DFT results

Q: What does PBE0-D3(BJ)/SMD//B3LYP-D4 give for the aqueous reaction HF + H9N3O2Si3 (SMILES O[Si]1(O)N[SiH2]N[SiH2]N1) → SiF(OH)2(NHSiH2NHSiH2NH2) (undissociated molecules at 1 mol/L in pure water, no explicit solvent) (remark: checked against only a few measurements; the continuum hydrates HF too weakly)?
A: The Gibbs energy of reaction at 25 °C is -71.3 kJ/mol.

Q: What does ωB97M-V/SMD//B3LYP-D4 give for the reaction CH3C(O)OOH + SiH(OH)(PH2)(SiH3) → CH3COOH + Si(OH)2(PH2)(SiH3) in aqueous solution (undissociated molecules at 1 mol/L in pure water, no explicit solvent) (remark: checked against only a few measurements)?
A: The Gibbs energy of reaction at 25 °C is -440.1 kJ/mol and the electronic energy of reaction is -448.7 kJ/mol.